DFT results

[rev-vdW-DF2] Mo(110) with adsorbed AlCl3 (remark: this method missed its lab check on binding energies; some starts fell apart, so it may be short-lived): harmonic Gibbs free energy of adsorption at 10 Pa and 200 °C = -1.22 eV, harmonic Gibbs free energy of adsorption at 10 Pa and 300 °C = -0.97 eV, harmonic Gibbs free energy of adsorption at 10 Pa and 400 °C = -0.73 eV